Simulation summary

Calculations on LiLa2AuO2Te2 (P-4m2) with r²SCAN yield a static dielectric constant ε$_{0}$ of 20.6.